Q: What does r2SCAN with semicore states give for an O atom (bonded to 1 In, 1 Ga and 1 Zn at 1.91 to 2.05 Å) in a-InGaZnO4 at a low density of 4.75 g/cm³ (melt-quench model no. 7, without defects) (remark: such values missed their lab check; a learned potential made the glass)?
A: The ¹⁷O quadrupole coupling C_Q (eQV_zz/h) is 5.14 MHz.